Relaxed structures from a DFT study of an Al vacancy near the interface of SiO2 on the polar faces of Al0.25Ga0.75N

They can include metastable forms and reference structures, such as a clean host or a free molecule. Learned potentials proposed many of the starting structures, and made any amorphous part.

A periodic cell (Al19Ga59H6N75O73Si33, charge +3), relaxed in r2SCAN:
265
Lattice="11.4786 0 0 -0.4415 11.4701 0 0.8757 -0.6175 24.9292" pbc="T T T"
N 2.301 8.803 0.324
N 8.515 7.19 0.483
N 4.638 11.121 0.527
N 9.412 4.16 0.692
N 6.258 4.93 0.738
N 3.301 5.739 0.709
N 0.165 6.454 0.698
N 5.399 7.981 0.71
N 1.923 0.473 0.813
N 1.049 3.411 0.847
N 7.801 10.345 0.832
N 10.397 1.141 0.928
N 7.236 1.919 0.868
N 4.156 2.752 0.907
N 10.822 9.583 0.921
Ga 4.03 9.365 1.07
Al 1.168 10.103 1.134
Ga 8.051 5.42 1.248
Ga 1.927 7.035 1.235
Ga 10.31 7.72 1.22
Ga 6.799 0.095 1.322
Ga 3.775 0.917 1.274
Ga 11.165 4.703 1.33
Ga 7.218 8.525 1.296
Al 0.619 1.668 1.436
Ga 9.03 2.392 1.401
Ga 2.8 4.001 1.424
Al 5.022 6.21 1.386
Al 9.509 10.867 1.421
Ga 5.928 3.203 1.489
N 3.437 9.679 2.971
N 1.78 10.063 2.997
N 4.968 6.001 3.236
N 10.313 7.674 3.223
N 7.407 8.536 3.192
N 6.734 0.063 3.285
N 3.771 1.015 3.257
N 0.652 1.613 3.31
N 11.175 4.658 3.289
N 8.061 5.428 3.251
N 1.969 6.953 3.258
N 9.448 10.816 3.312
N 8.988 2.376 3.356
N 5.956 3.211 3.408
N 2.796 3.996 3.362
Ga 2.06 0.401 3.854
Ga 10.354 1.13 3.944
Ga 9.402 4.18 3.932
Al 6.352 4.977 3.942
Al 3.271 5.719 3.934
Ga 0.181 6.421 3.9
Ga 8.495 7.169 3.914
Ga 7.601 10.277 3.929
Ga 4.502 11.113 3.893
Ga 7.217 1.857 3.967
Ga 4.161 2.737 3.955
Ga 1.042 3.414 3.951
Al 2.372 8.584 3.993
Ga 10.453 9.389 3.979
N 1.957 0.32 5.802
N 6.349 4.95 5.844
N 3.241 5.733 5.842
N 10.778 9.489 5.835
N 10.337 1.097 5.878
N 7.202 1.812 5.907
N 4.133 2.649 5.9
N 1.006 3.419 5.888
N 9.454 4.192 5.888
N 0.203 6.422 5.878
N 8.553 7.223 5.872
N 2.405 8.694 5.856
N 7.637 10.298 5.886
N 4.59 10.992 5.859
N 5.436 7.999 6.092
Al 6.762 0.067 6.487
Ga 3.711 0.842 6.487
Ga 0.635 1.601 6.484
Ga 8.988 2.378 6.469
Ga 5.917 3.163 6.506
Ga 2.79 3.936 6.477
Al 11.195 4.664 6.475
Ga 8.096 5.437 6.54
Ga 5.019 6.192 6.534
Al 1.939 6.934 6.48
Ga 10.329 7.694 6.506
Ga 7.221 8.492 6.506
Al 4.131 9.265 6.484
Ga 1.073 10.03 6.464
Ga 9.429 10.791 6.486
N 6.766 0.083 8.388
N 3.681 0.871 8.441
N 0.663 1.552 8.429
N 8.99 2.36 8.392
N 2.815 3.897 8.417
N 11.195 4.647 8.366
N 1.938 6.936 8.369
N 10.296 7.753 8.446
N 4.173 9.228 8.402
N 1.072 10.077 8.428
N 9.453 10.748 8.412
N 5.879 3.201 8.463
N 8.05 5.423 8.496
N 5.064 6.209 8.548
N 7.16 8.464 8.505
Ga 10.326 1.086 9.004
Ga 7.22 1.886 9.04
Al 4.129 2.655 8.959
Ga 9.428 4.139 9.039
Ga 0.135 6.436 8.98
Ga 2.377 8.741 8.957
Ga 7.671 10.279 9.03
Al 1.972 0.351 9.076
Ga 1.044 3.361 9.053
Ga 3.279 5.656 9.07
Ga 8.533 7.213 9.124
Ga 10.795 9.525 9.115
Ga 4.567 11.039 9.056
Al 6.331 4.919 9.161
Al 5.423 7.987 9.161
N 4.085 2.717 10.801
N 10.309 1.095 10.904
N 0.157 6.479 10.908
N 2.365 8.671 10.884
N 7.706 10.272 10.944
N 2.003 0.378 11.02
N 7.264 1.895 10.99
N 0.99 3.289 11.007
N 9.448 4.079 10.955
N 4.539 11.013 11.035
N 6.325 4.907 11.119
N 3.206 5.701 11.055
N 8.534 7.224 11.072
N 10.843 9.563 11.128
Al 1.886 6.943 11.243
N 5.348 8.063 11.159
Ga 6.793 0.098 11.54
Ga 11.207 4.652 11.549
Ga 3.813 0.99 11.56
Al 0.558 1.512 11.595
Al 9.025 2.341 11.592
Ga 5.829 3.06 11.606
Ga 9.439 10.817 11.611
Ga 2.756 3.876 11.654
Ga 8.151 5.385 11.678
Ga 10.33 7.727 11.742
Ga 7.207 8.528 11.716
Al 3.949 9.327 11.681
Ga 1.204 10.05 11.651
Ga 4.984 6.204 11.828
O 5.069 1.935 13.03
O 2.637 9.789 13.108
O 11.721 0.912 13.205
H 2.739 3.767 13.192
O 6.961 -0.089 13.301
O 9.331 2.117 13.277
O 11.401 5.137 13.281
H 10.428 7.813 13.292
O 8.717 5.197 13.379
O 7.542 8.892 13.475
O 4.995 6.018 13.641
O 9.095 11.016 13.751
Si 10.311 1.063 13.998
Si 7.506 10.385 14.073
Si 10.101 5.217 14.22
O 3.251 7.698 14.534
Si 5.198 2.262 14.647
O 6.38 3.399 14.746
Si 2.987 9.283 14.677
O 4.396 10.03 14.863
Si 4.112 6.367 14.951
O 3.715 2.73 15.096
O 2.963 5.234 15.203
O 10.085 6.565 15.15
O 10.169 3.998 15.253
O 10.632 1.449 15.527
O 5.588 1.004 15.562
O 6.902 10.464 15.577
O 1.152 3.228 15.7
Si 2.683 3.755 15.814
O 7.743 5.603 15.833
O 1.887 9.547 15.819
Si 5.347 10.899 15.849
Si 7.108 4.087 16.044
Si 11.074 2.94 16.055
O 4.989 6.615 16.325
Si 8.918 6.69 16.272
O 8.627 8.289 16.483
O 10.907 9.673 16.615
O 8.127 3.037 16.729
O 5.898 4.305 17.1
Si 0.946 9.404 17.156
Si 9.463 9.414 17.33
O 4.819 10.537 17.32
O 3.014 3.8 17.368
O 10.608 3.068 17.605
Si 5.558 5.792 17.649
O 8.607 10.768 17.603
O 9.441 6.189 17.717
O 1.041 7.937 17.878
Si 9.041 2.982 18.084
O 1.407 10.539 18.237
O 6.901 6.309 18.448
Si 3.112 4.63 18.733
O 4.373 5.653 18.728
O 9.861 8.922 18.826
Si 5.329 -0.437 18.86
Si 8.44 0.05 18.932
O 8.843 1.603 18.874
O 1.796 5.548 18.924
Si 8.402 5.8 18.908
O 4.447 0.917 19.044
O 6.86 -0.053 19.095
O 8.544 4.189 19.061
Si 1.352 7.071 19.239
Si 1.642 -0.364 19.758
O 3.343 3.45 19.799
O 4.413 9.776 19.787
O 2.078 1.18 19.966
Si 3.555 1.868 20.026
O 2.587 7.816 19.972
O 11.555 6.902 20.244
Si 9.915 9.854 20.165
O 8.602 10.776 20.243
O 11.141 10.899 20.171
O 8.878 6.521 20.269
Si 3.228 9.117 20.674
O 2.089 10.258 20.815
Si 10.17 7.143 21.029
O 10.017 8.735 21.311
O 4.36 1.903 21.432
O 5.901 -0.199 22.024
O 3.624 8.675 22.202
Si 5.271 1.194 22.522
O 10.104 6.464 22.541
O 5.34 4.139 23.25
O 1.501 7.327 23.186
O 6.128 8.665 23.18
O 6.47 1.968 23.312
O 11.497 4.263 23.286
O 2.754 4.724 23.34
O 10.188 1.904 23.407
O 8.805 4.126 23.387
O 7.407 6.255 23.425
O 8.258 -0.549 23.539
O 1.563 0.907 23.456
O 4.728 6.583 23.496
Si 2.664 8.377 23.48
Ga 6.064 10.416 23.493
O 4.169 0.633 23.646
Ga 1.181 5.587 23.646
O 8.723 8.329 23.568
Ga 7.045 3.766 23.701
Si 8.976 6.744 23.667
O 1.994 9.872 23.7
O 10.397 10.324 23.663
Si 10.225 3.455 23.799
Si 4.208 5.078 23.839
Si 6.162 7.252 23.835
Ga 11.305 0.593 23.856
Si 2.739 -0.023 23.979
Si 8.902 9.853 23.987
H 1.954 2.788 24.749
H 8.094 1.28 24.77
H 5.116 2.203 24.823
H 11.638 9.066 24.825

A periodic cell (Al19Ga59H6N75O73Si33, charge +3), relaxed in r2SCAN:
265
Lattice="11.4786 0 0 -0.4415 11.4701 0 0.8757 -0.6175 24.9292" pbc="T T T"
N 2.285 8.847 0.414
N 8.496 7.174 0.472
N 4.63 11.064 0.536
N 5.435 7.991 0.577
N 9.416 4.152 0.681
N 3.26 5.742 0.674
N 0.154 6.45 0.676
N 1.051 3.401 0.834
N 6.287 4.885 0.77
Al 5.05 6.186 0.767
N 10.751 9.567 0.837
N 7.789 10.331 0.823
N 1.892 0.421 0.856
N 10.382 1.131 0.917
N 7.234 1.903 0.857
N 4.147 2.706 0.935
Ga 8.072 5.42 1.228
Ga 1.899 7.068 1.209
Ga 10.289 7.723 1.206
Ga 4.089 9.31 1.196
Ga 6.793 0.07 1.306
Ga 3.755 0.842 1.274
Ga 11.171 4.705 1.299
Ga 7.218 8.522 1.307
Al 1.048 10.076 1.261
Al 0.601 1.654 1.429
Ga 9.028 2.382 1.384
Ga 2.801 3.983 1.377
Al 9.483 10.857 1.423
Ga 5.921 3.157 1.469
N 8.095 5.448 3.24
N 1.962 7.033 3.233
N 10.287 7.726 3.202
N 7.274 8.499 3.211
N 3.999 9.325 3.152
N 1.079 9.994 3.19
N 6.78 0.073 3.277
N 3.736 0.878 3.268
N 0.639 1.642 3.302
N 8.988 2.409 3.344
N 2.839 4.005 3.333
N 11.213 4.694 3.266
N 9.448 10.81 3.304
N 5.926 3.181 3.397
Ga 10.774 9.516 3.847
Ga 1.964 0.324 3.856
Ga 10.339 1.114 3.915
Ga 4.135 2.639 3.943
Ga 1.021 3.397 3.932
Ga 9.476 4.185 3.922
Ga 0.116 6.501 3.865
Ga 8.515 7.254 3.875
Al 2.372 8.791 3.858
Ga 7.658 10.243 3.872
Ga 4.578 11.007 3.873
Ga 7.25 1.802 3.952
Al 6.646 4.709 4.041
Al 2.894 5.68 4.02
N 5.291 7.854 4.339
N 5.308 8.119 5.482
N 1.947 0.346 5.813
N 6.354 4.961 5.831
N 3.238 5.761 5.825
N 0.213 6.448 5.843
N 2.397 8.747 5.803
N 10.777 9.514 5.808
N 10.334 1.124 5.855
N 7.213 1.826 5.892
N 4.128 2.662 5.882
N 1.004 3.447 5.865
N 9.457 4.219 5.873
N 8.551 7.234 5.85
N 7.63 10.311 5.861
N 4.609 11.026 5.867
Al 6.773 0.08 6.5
Ga 3.693 0.854 6.488
Ga 0.625 1.616 6.489
Ga 9.002 2.394 6.476
Ga 5.912 3.107 6.534
Ga 2.761 3.899 6.506
Al 11.201 4.699 6.477
Al 1.918 7.021 6.47
Ga 10.359 7.75 6.483
Al 4.011 9.395 6.497
Ga 1.036 10.056 6.475
Ga 9.466 10.808 6.457
Ga 8.14 5.472 6.577
Ga 4.961 5.973 6.627
Ga 7.461 8.584 6.607
N 1.942 6.964 8.337
N 4.19 9.224 8.349
N 6.773 0.108 8.388
N 3.688 0.888 8.435
N 0.667 1.578 8.424
N 8.991 2.384 8.385
N 2.824 3.921 8.414
N 11.202 4.673 8.351
N 10.294 7.775 8.422
N 1.083 10.097 8.434
N 9.453 10.765 8.387
N 5.879 3.227 8.457
N 8.052 5.443 8.496
N 5.066 6.233 8.507
N 7.148 8.481 8.472
Ga 10.327 1.099 9.008
Al 4.128 2.67 8.985
Ga 0.132 6.464 8.993
Ga 2.377 8.757 8.974
Al 1.975 0.373 9.089
Ga 7.232 1.904 9.066
Ga 1.033 3.384 9.081
Ga 9.445 4.153 9.057
Ga 3.244 5.686 9.102
Ga 10.794 9.548 9.128
Ga 7.682 10.315 9.054
Ga 4.577 11.059 9.068
Al 6.354 4.93 9.193
Ga 8.552 7.229 9.162
Al 5.429 8.018 9.175
N 4.101 2.734 10.804
N 10.314 1.115 10.897
N 0.169 6.494 10.901
N 2.375 8.684 10.888
N 7.715 10.292 10.947
N 2.018 0.398 11.024
N 7.268 1.918 11
N 1.003 3.308 11.01
N 9.449 4.102 10.953
N 4.547 11.026 11.031
N 6.331 4.931 11.119
N 3.208 5.727 11.051
N 8.551 7.247 11.075
N 5.355 8.079 11.137
N 10.848 9.587 11.111
Al 1.88 6.96 11.291
Ga 6.81 0.114 11.558
Ga 3.829 1.014 11.585
Al 0.564 1.532 11.598
Al 9.04 2.366 11.594
Ga 5.83 3.079 11.629
Ga 11.209 4.672 11.57
Ga 9.453 10.837 11.622
Ga 2.759 3.885 11.695
Ga 8.179 5.406 11.703
Ga 7.229 8.543 11.718
Al 3.954 9.345 11.695
Ga 1.202 10.07 11.653
Ga 4.99 6.217 11.837
Ga 10.347 7.75 11.794
O 5.061 1.943 13.042
O 2.658 9.796 13.114
O 11.72 0.902 13.194
H 2.812 3.781 13.208
O 6.955 -0.071 13.317
O 9.336 2.114 13.273
O 11.425 5.162 13.29
H 10.547 7.869 13.306
O 8.732 5.254 13.394
O 7.524 8.903 13.477
O 5.002 6.023 13.642
O 9.094 11.018 13.744
Si 10.315 1.063 13.999
Si 7.5 10.394 14.079
Si 10.115 5.238 14.227
O 3.264 7.699 14.528
Si 5.202 2.267 14.666
O 6.388 3.402 14.746
Si 3 9.283 14.689
O 4.404 10.031 14.891
Si 4.125 6.368 14.961
O 3.727 2.727 15.133
O 10.167 3.978 15.222
O 2.983 5.239 15.232
O 10.119 6.551 15.2
O 10.644 1.441 15.525
O 5.604 1.007 15.573
O 6.913 10.465 15.589
O 1.156 3.231 15.692
Si 2.685 3.755 15.826
O 1.899 9.537 15.832
O 7.756 5.6 15.873
Si 5.36 10.905 15.87
Si 11.074 2.946 16.041
Si 7.116 4.089 16.049
O 5.012 6.629 16.326
Si 8.948 6.676 16.297
O 8.64 8.274 16.513
O 10.924 9.661 16.639
O 8.12 3.025 16.737
O 5.894 4.304 17.096
Si 0.964 9.395 17.173
Si 9.477 9.398 17.349
O 4.837 10.557 17.346
O 2.986 3.788 17.388
O 10.608 3.067 17.595
Si 5.568 5.794 17.647
O 8.624 10.754 17.625
O 9.454 6.184 17.755
O 1.069 7.933 17.907
Si 9.045 2.974 18.082
O 1.428 10.534 18.25
O 6.901 6.295 18.476
Si 3.123 4.625 18.741
O 4.374 5.659 18.718
O 9.883 8.914 18.85
Si 5.355 -0.462 18.899
O 8.852 1.596 18.88
Si 8.403 5.785 18.924
Si 8.462 0.041 18.95
O 1.811 5.541 18.967
O 6.887 -0.084 19.141
O 4.479 0.892 19.129
O 8.546 4.172 19.074
Si 1.367 7.064 19.266
Si 1.672 -0.362 19.768
O 3.388 3.452 19.811
O 4.44 9.722 19.788
O 2.08 1.192 19.964
O 2.578 7.813 20.034
Si 3.561 1.87 20.057
Si 9.941 9.847 20.185
O 11.182 10.873 20.209
O 8.874 6.495 20.3
O 11.561 6.886 20.263
O 8.642 10.787 20.267
Si 3.251 9.116 20.704
O 2.145 10.289 20.827
Si 10.171 7.133 21.03
O 10.019 8.719 21.328
O 4.304 1.927 21.504
O 5.767 -0.255 22.023
O 3.62 8.673 22.247
Si 5.219 1.147 22.539
O 10.124 6.46 22.559
O 6.174 8.679 22.968
O 2.727 4.751 23.247
O 1.5 7.346 23.237
O 6.451 1.899 23.314
O 11.496 4.246 23.278
O 10.172 1.893 23.399
O 8.793 4.101 23.383
O 5.378 4.179 23.362
O 7.409 6.249 23.366
O 1.555 0.928 23.519
O 4.737 6.604 23.485
Si 2.646 8.416 23.52
Ga 6.032 10.394 23.451
O 8.214 -0.547 23.561
Ga 7.071 3.611 23.605
Ga 1.144 5.604 23.617
O 8.706 8.328 23.571
O 10.354 10.334 23.608
O 4.143 0.649 23.727
Si 8.975 6.749 23.655
Si 6.191 7.314 23.691
O 1.953 9.891 23.669
Ga 11.29 0.578 23.844
Si 10.224 3.439 23.786
Si 4.164 5.1 23.753
Si 2.717 -0.037 24.019
Si 8.874 9.861 23.978
H 1.941 2.748 24.736
H 11.565 9.046 24.744
H 8.092 1.241 24.76
H 5.11 2.122 24.848

A periodic cell (Al19Ga59H6N75O73Si33, charge +4, net moment 1 μB), relaxed in r2SCAN:
265
Lattice="11.4786 0 0 -0.4415 11.4701 0 0.8757 -0.6175 24.9292" pbc="T T T"
N 2.239 8.85 0.303
Ga 4.078 9.389 0.399
N 8.457 7.182 0.496
N 4.629 11.177 0.546
N 9.415 4.152 0.689
N 0.146 6.461 0.686
N 5.392 7.92 0.658
N 1.881 0.417 0.831
N 1.055 3.404 0.848
N 6.233 4.927 0.797
N 3.317 5.77 0.766
N 10.37 1.112 0.937
N 7.23 1.911 0.874
N 4.131 2.733 0.938
N 10.75 9.553 0.862
N 7.743 10.267 0.889
Ga 8.046 5.39 1.244
Ga 1.909 7.058 1.197
Ga 10.277 7.708 1.212
Al 1.048 10.081 1.225
Ga 6.789 0.093 1.325
Ga 3.72 0.894 1.254
Ga 11.17 4.703 1.308
Ga 7.132 8.465 1.3
Al 0.594 1.66 1.431
Ga 9.032 2.389 1.393
Ga 2.794 4.013 1.423
Al 5.046 6.237 1.388
Al 9.471 10.84 1.428
Ga 5.91 3.183 1.491
N 8.098 5.421 3.245
N 2.004 7.052 3.22
N 10.26 7.725 3.206
N 1.105 10.014 3.166
N 6.794 0.09 3.284
N 3.716 0.905 3.255
N 0.649 1.655 3.305
N 9.013 2.399 3.34
N 11.213 4.684 3.263
N 9.386 10.763 3.311
N 5.933 3.229 3.41
N 2.874 4.094 3.361
N 5.197 6.459 3.434
N 6.925 8.292 3.418
Ga 1.95 0.356 3.895
Ga 10.347 1.116 3.936
Ga 9.459 4.182 3.941
Ga 0.141 6.447 3.879
Ga 10.723 9.509 3.873
Ga 7.279 1.927 3.985
Ga 4.135 2.744 3.966
Ga 1.073 3.449 3.952
Al 6.442 4.948 3.973
Al 3.285 5.84 3.969
Ga 8.576 7.133 3.952
N 5.749 7.712 4.044
Al 2.002 8.684 4.021
Ga 7.618 10.279 3.989
Ga 5.105 -0.034 4.055
N 5.557 7.923 5.455
N 1.972 0.339 5.822
N 6.397 4.938 5.833
N 3.282 5.764 5.831
N 0.239 6.449 5.835
N 2.441 8.733 5.793
N 10.826 9.503 5.805
N 10.36 1.099 5.858
N 7.232 1.817 5.899
N 4.155 2.643 5.885
N 1.042 3.443 5.871
N 9.497 4.197 5.875
N 8.595 7.212 5.864
N 7.659 10.293 5.897
N 4.642 11.009 5.874
Al 4.169 9.255 6.379
Al 6.833 0.084 6.548
Ga 3.693 0.863 6.542
Ga 0.646 1.63 6.509
Ga 9.033 2.384 6.495
Ga 5.943 3.153 6.537
Ga 2.811 3.945 6.499
Al 11.232 4.686 6.487
Ga 5.062 6.147 6.525
Al 1.964 6.951 6.48
Ga 10.376 7.738 6.511
Ga 7.305 8.488 6.514
Ga 1.069 10.071 6.528
Ga 9.491 10.783 6.491
Ga 8.148 5.427 6.577
N 1.97 6.954 8.333
N 4.246 9.195 8.27
N 6.807 0.096 8.403
N 0.698 1.568 8.431
N 9.023 2.369 8.392
N 2.856 3.911 8.408
N 11.234 4.665 8.354
N 10.332 7.766 8.429
N 7.175 8.463 8.433
N 1.122 10.088 8.446
N 9.493 10.751 8.399
N 3.717 0.873 8.45
N 5.91 3.212 8.458
N 8.088 5.427 8.493
N 5.11 6.237 8.472
Ga 2.438 8.743 8.946
Ga 10.357 1.088 9.027
Al 4.162 2.669 8.989
Ga 0.166 6.453 9.006
Ga 7.716 10.271 9.043
Al 2.003 0.368 9.117
Ga 7.258 1.902 9.079
Ga 1.072 3.382 9.091
Ga 9.475 4.147 9.068
Ga 3.31 5.679 9.074
Ga 8.571 7.222 9.142
Ga 4.607 11.024 9.055
Al 6.373 4.933 9.173
Al 5.469 7.994 9.161
Ga 10.828 9.53 9.153
N 4.128 2.723 10.804
N 10.343 1.104 10.91
N 0.205 6.486 10.91
N 2.418 8.68 10.858
N 7.749 10.274 10.936
N 2.046 0.39 11.038
N 7.295 1.906 11.006
N 1.032 3.299 11.018
N 9.479 4.091 10.959
N 3.246 5.718 11.026
N 4.573 11.009 11.013
N 6.356 4.923 11.107
N 8.582 7.236 11.059
N 5.387 8.071 11.124
N 10.883 9.574 11.122
Al 1.924 6.953 11.265
Ga 6.84 0.094 11.543
Ga 3.864 1.005 11.589
Al 0.592 1.524 11.618
Al 9.065 2.357 11.602
Ga 5.857 3.073 11.627
Ga 11.239 4.663 11.583
Ga 9.481 10.823 11.633
Ga 2.793 3.885 11.689
Ga 8.201 5.398 11.696
Ga 7.259 8.526 11.711
Al 3.99 9.33 11.684
Ga 1.24 10.053 11.656
Ga 5.018 6.208 11.828
Ga 10.372 7.733 11.8
O 5.077 1.927 13.037
O 2.669 9.767 13.101
O 11.735 0.892 13.209
H 2.85 3.8 13.202
O 6.955 -0.109 13.303
O 9.348 2.102 13.281
O 11.422 5.155 13.303
H 10.552 7.854 13.313
O 8.728 5.249 13.395
O 7.552 8.879 13.471
O 5.005 6.035 13.635
O 9.104 11.005 13.739
Si 10.325 1.051 14.008
Si 7.511 10.37 14.069
Si 10.108 5.229 14.233
O 3.252 7.686 14.553
Si 5.202 2.254 14.663
Si 2.992 9.269 14.687
O 6.38 3.396 14.754
O 4.393 10.022 14.892
Si 4.128 6.358 14.959
O 3.722 2.7 15.127
O 10.155 3.969 15.228
O 2.996 5.218 15.225
O 10.107 6.541 15.211
O 10.643 1.429 15.536
O 5.616 0.995 15.565
O 6.916 10.442 15.577
O 1.15 3.224 15.682
Si 2.684 3.737 15.814
O 1.869 9.543 15.81
O 7.748 5.583 15.889
Si 5.367 10.893 15.854
Si 11.07 2.938 16.041
Si 7.108 4.072 16.062
O 5.016 6.613 16.326
Si 8.934 6.663 16.304
O 8.612 8.26 16.523
O 10.881 9.668 16.627
O 8.113 3.009 16.752
O 5.887 4.286 17.113
Si 0.924 9.397 17.14
Si 9.443 9.391 17.348
O 4.851 10.555 17.339
O 2.978 3.769 17.38
O 10.609 3.063 17.599
O 8.582 10.74 17.64
Si 5.556 5.778 17.651
O 9.44 6.185 17.771
O 1.02 7.928 17.868
Si 9.049 2.968 18.088
O 1.382 10.528 18.235
O 6.883 6.278 18.497
Si 3.095 4.622 18.721
O 4.347 5.655 18.712
Si 5.34 -0.443 18.879
O 8.866 1.59 18.895
O 1.775 5.536 18.935
Si 8.389 5.772 18.931
O 9.863 8.912 18.853
Si 8.438 0.047 18.957
O 4.441 0.896 19.108
O 8.549 4.163 19.086
O 6.86 -0.045 19.162
Si 1.331 7.06 19.218
Si 1.632 -0.36 19.745
O 3.342 3.459 19.809
O 4.431 9.736 19.776
O 2.045 1.19 19.955
Si 3.523 1.877 20.032
O 2.555 7.816 19.964
Si 9.911 9.848 20.181
O 11.15 10.875 20.222
O 8.858 6.486 20.317
O 11.546 6.906 20.255
O 8.603 10.775 20.28
Si 3.215 9.114 20.636
O 2.114 10.284 20.798
Si 10.157 7.143 21.02
O 9.981 8.727 21.343
O 4.272 1.929 21.484
O 5.764 -0.222 21.974
O 3.565 8.645 22.191
Si 5.202 1.186 22.521
O 10.12 6.485 22.573
O 1.399 7.332 23.183
O 6.457 1.868 23.335
O 5.3 4.058 23.345
O 11.469 4.237 23.277
O 7.403 6.229 23.3
O 10.137 1.874 23.431
O 8.763 4.104 23.439
O 2.727 4.734 23.426
Si 2.53 8.418 23.41
Ga 6.108 10.545 23.383
O 1.517 0.938 23.521
O 4.738 6.534 23.453
O 5.872 8.719 23.508
O 8.284 -0.563 23.564
Ga 1.129 5.582 23.62
Si 8.957 6.722 23.649
O 8.573 8.3 23.575
O 1.888 9.904 23.619
O 4.127 0.63 23.698
Ga 7.013 3.647 23.699
O 10.364 10.271 23.723
Si 10.2 3.431 23.796
Si 6.178 7.166 23.778
Ga 11.262 0.56 23.858
Si 4.202 5.053 23.866
Si 2.689 -0.03 23.984
Si 8.875 9.797 24.024
H 8.086 1.277 24.776
H 1.969 2.776 24.75
H 11.555 9.04 24.77
H 5.087 2.168 24.851
